HSE03 run on ZrMoSe3Te [#156], (0001) in-plane biaxial strain of +0.5% finished: near-Fermi-level density of states (DOS, window half-width ≈ 0.2 eV) = 0.270 states/eV per atom
HSE06 run on MgPt2Zn2Ga2 [#166] finished: near-Fermi-level density of states (DOS, window half-width ≈ 0.2 eV) = 0.195 states/eV per atom
HSE06 run on HfW2AlN4 [#156] finished: near-Fermi-level density of states (DOS, window half-width ≈ 0.2 eV) = 0.448 states/eV per atom
LDA run on Sc2AlHg [#225] finished: near-Fermi-level density of states (DOS, window half-width ≈ 0.2 eV) = 0.910 states/eV per atom, mean carrier speed at the Fermi energy = 2.453 10⁵ m/s, G_VRH = 30.63 GPa, modulus of elasticity (Hill average) = 82.64 GPa, elastic tensor component C11 = 101.0 GPa, elastic tensor component C12 = 86.46 GPa
LDA run on CaAlF6 [#225] finished: near-Fermi-level density of states (DOS, window half-width ≈ 0.2 eV) = 1.283 states/eV per atom
HSE06 run on Ni2B [#140], uniaxial [001] strain of -1.2% finished: near-Fermi-level density of states (DOS, window half-width ≈ 0.2 eV) = 0.383 states/eV per atom, strain-induced change in total energy = 1.240 meV/atom, tension-positive uniaxial stress = -3.405 GPa
r2SCAN-L run on OsO2 [P42/mnm] finished: near-Fermi-level density of states (DOS, window half-width ≈ 0.2 eV) = 0.453 states/eV per atom
HISS+SOC run on Ge2SSe2Te [#156] finished: near-Fermi-level density of states (DOS, window half-width ≈ 0.2 eV) = 0.334 states/eV per atom